Calculated properties

When monoclinic F3 In2 (C2/m, no. 12) is calculated with r²SCAN, the average on-site IFC (In) is 123 N/m and the average on-site IFC (F) is 72 N/m.
We ran r²SCAN on monoclinic Cu2 H2 K1 O10 S2 (C2/m, no. 12) and found that its average on-site IFC (K) is 47 N/m, its average on-site IFC (Cu) is 302 N/m, its average on-site IFC (H) is 273 N/m, its average on-site IFC (S) is 1149 N/m and its average on-site IFC (O) is 368 N/m.
We ran r²SCAN on rhombohedral In2 N1 Ti2 (R-3m, no. 166) and found that its average on-site IFC (Ti) is 191 N/m, its average on-site IFC (In) is 94 N/m and its average on-site IFC (N) is 215 N/m.
We ran r²SCAN+U on sarcopside-type Ni$_3$(PO$_4$)$_2$ and found that its average on-site IFC (Ni) is 192 N/m, its average on-site IFC (P) is 981 N/m and its average on-site IFC (O) is 343 N/m.
When GeV2O4F2 (Pnma) is calculated with r²SCAN+U, the average on-site IFC (Ge) is 548 N/m, the average on-site IFC (V) is 346 N/m, the average on-site IFC (O) is 268 N/m and the average on-site IFC (F) is 137 N/m.
When triclinic C$_{18}$H$_{20}$MnN$_4$O$_8$ (P-1, no. 2) is calculated with r²SCAN+rVV10, the average on-site IFC (N) is 680 N/m, the average on-site IFC (H) is 234 N/m, the average on-site IFC (Mn) is 146 N/m, the average on-site IFC (C) is 834 N/m and the average on-site IFC (O) is 451 N/m.
When tetragonal Ge1 Ni8 (I4/mmm, no. 139) is calculated with r²SCAN, the average on-site IFC (Ni) is 156 N/m and the average on-site IFC (Ge) is 143 N/m.
We ran r²SCAN on AgRu(PO4)2 (C2/m) and found that its average on-site IFC (Ag) is 106 N/m, its average on-site IFC (Ru) is 595 N/m, its average on-site IFC (P) is 855 N/m and its average on-site IFC (O) is 325 N/m.
We ran r²SCAN+rVV10 on tetragonal Al1 Cu1 Hg2 Se4 (I-4, no. 82) and found that its average on-site IFC (Cu) is 67 N/m, its average on-site IFC (Hg) is 67 N/m, its average on-site IFC (Al) is 162 N/m and its average on-site IFC (Se) is 130 N/m.
We ran r²SCAN on orthorhombic Ba1 Sn1 (Cmcm, no. 63) and found that its average on-site IFC (Ba) is 47 N/m and its average on-site IFC (Sn) is 66 N/m.
When monoclinic Ge1 Ru1 Te1 (P2$_1$/c, no. 14) is calculated with r²SCAN, the average on-site IFC (Ge) is 149 N/m, the average on-site IFC (Ru) is 238 N/m and the average on-site IFC (Te) is 197 N/m.
When pyrite-type RuS2 (Pa-3) is calculated with r²SCAN, the average on-site IFC (Ru) is 323 N/m and the average on-site IFC (S) is 239 N/m.
We ran r²SCAN on trigonal Al1 F2 Na5 O8 P2 (P-3, no. 147) and found that its average on-site IFC (Na) is 57 N/m, its average on-site IFC (Al) is 338 N/m, its average on-site IFC (P) is 1044 N/m, its average on-site IFC (O) is 346 N/m and its average on-site IFC (F) is 123 N/m.
When monoclinic Cl1 Dy1 S1 (P2$_1$/c, no. 14) is calculated with r²SCAN, the average on-site IFC (Dy) is 141 N/m, the average on-site IFC (S) is 124 N/m and the average on-site IFC (Cl) is 64 N/m.
When triclinic Co2 O12 Y5 (P1, no. 1) is calculated with r²SCAN+U, the average on-site IFC (Y) is 231 N/m, the average on-site IFC (Co) is 495 N/m and the average on-site IFC (O) is 193 N/m.
When CsMnO4 (Pnma) is calculated with r²SCAN, the average on-site IFC (Cs) is 32 N/m, the average on-site IFC (Mn) is 1142 N/m and the average on-site IFC (O) is 284 N/m.